Computed values

Calculations on the gas-phase reaction Zr(OiPr)4 → Zr(OH)(OiPr)3 + propene with PBE0-D3(BJ) (remark: not checked against measurements) yield a HTS − H_reactants at 298 K, single step of 262.8 kJ/mol and a one-step activation entropy at 298 K and 1 bar of 3 J/(mol K). Calculations on an isolated pair of neutral Cr and Ni atoms (lowest electronic state found, spin-unrestricted) with scalar-relativistic r²SCAN (remark: spin-contaminated, so the true ground state's may differ) yield a net number of unpaired electrons at 1.8 Å of 4 and a net number of unpaired electrons at 2 Å of 4. With HSE06 (relaxed in HSE06), we obtain for nitrogen substituting for oxygen in amorphous indium gallium zinc oxide (In:Ga:Zn = 1:1:4) (where the host O had one 1.82 Å bond to Ga and two bonds to Zn of 1.89 and 1.92 Å) (remark: a learned potential made the glass; not checked against measurements, and a related check on crystals missed; the RPA puts such levels lower in energy; one site in one model) an Ec − ε(+1/-1) of 0.82 eV. With r²SCAN+rVV10 + SOC, we obtain for Ga-substitutional Te in freestanding ML GaTe (remark: such values missed their lab check) an ε(+1/0) − Ev of 0.13 eV, an Ec − ε(+1/0) of 1.58 eV, an absolute (+1/0) transition level (vacuum level = 0) of -5.28 eV, an ε(0/-1) − Ev of 0.85 eV, an Ec − ε(0/-1) of 0.86 eV and an absolute (0/-1) transition level (vacuum level = 0) of -4.56 eV. With r²SCAN+rVV10, we obtain for a parallel bilayer of BN in Ab Bc stacking (under a vertical pressure of 1 GPa, sites lettered from the bottom, anions in capitals) (remark: not checked against measurements) a valence band maximum at the K point with respect to the top-surface vacuum level of -5.959 eV, a share of the VBM partial charge density in layer 1 from the bottom of 100 %, a share of the VBM partial charge density in layer 2 from the bottom of 0.00 %, a conduction band minimum at M relative to the top vacuum level of -0.884 eV, a CBM weight on layer 1 from the bottom of 37 % and a CBM weight on layer 2 from the bottom of 63 %. Calculations on electron-impact ion-pair formation from gas-phase SiH2(SH) yielding SiH2⁺ and SH⁻ with B2GP-PLYP-D3(BJ)//ωB97X-D3(BJ) (remark: not checked against measurements) yield a thermodynamic threshold energy at 0 K of 9.60 eV. With r²SCAN+rVV10, we obtain for a (100) slab in vacuum with 4 cation layers cleaved from bulk rock-salt ZnO (space group Fm-3m) (before adsorption) (remark: not checked against measurements) a CN_eff (cation layer 1 from the surface, two-face average) of 5.0 and a CN_eff (cation layer 2 from the surface, two-face average) of 6.0. Calculations on an N atom (bonded to 3 H, and to Hf of the surface; donating an H bond to O) of intact adsorbed NH3 on HfO2(-111) (monoclinic, hydroxylated, 2.3 terminal OH nm⁻² + 2.3 bridging OH nm⁻²) (0.76 nm⁻² coverage) with PBEsol ΔSCF on r²SCAN+rVV10 geometries (remark: its lab check passed, but had no case like this) yield a N 1s binding energy (referenced to the vacuum level of the adsorbate-free surface, calibrated to one measured line) of 404.99 eV. Calculations on gaseous SiH (name: silylidyne radical) with B2GP-PLYP-D3(BJ)//ωB97X-D3(BJ) (remark: not checked against measurements) yield an IE_v of 7.86 eV, an EA (vertical) of 1.13 eV and a VDE (anion) of 1.14 eV. Calculations on an O atom (bonded to 1 In, 1 Ga and 2 Zn; 2.95 Å from the defect) at an O vacancy holding one H (charge +1; as H on metal; the missing O was bonded to 2 In and 1 Ga; nearest metals Ga at 1.7 Å, In at 2.2 Å, In at 2.3 Å, Zn at 2.7 Å and Zn at 3.5 Å) in In-Ga-Zn oxide (amorphous, 4:2:3 metal atomic ratio) with r²SCAN (remark: not checked against measurements; a learned potential made the glass; without the cell's charged background, about 0.2 eV higher per unit of positive charge; with the core hole its sign may differ) yield an O 1s BE shift (initial state only) vs. mean O BE of the defect-free film of 0.38 eV and an initial-state chemical shift of the O 1s XPS binding energy from the same atom's defect-free value of 0.15 eV. Calculations on gaseous Fe(CO)4(SMe2)⁺ (cation of: tetracarbonyl(dimethyl sulfide)iron) with ωB97M-V//ωB97X-D3(BJ) yield a GS spin multiplicity of 2. With optB88-vdW//rev-vdW-DF2, we obtain for cyclopentadiene dehydrogenation (C5H6* → C5H5* + H*) on Al/Ni-terminated NiAl(110) (remark: the same calculation in rev-vdW-DF2 missed its lab check) an Ea from the adsorbed reactant of 0.53 eV and an Ea,app (from the gas-phase reactant) of 0.01 eV.